- MnRhNiSn [F-43m], +3% biaxial strain in the (111) plane: DFT-LDA N(E) within ~0.2 eV of EF 0.784 states/eV per atom, average Fermi velocity 3.832 10⁵ m/s, spin polarization P close to the Fermi level -30.11 %, highest spin moment of any atom 3.499 μ_B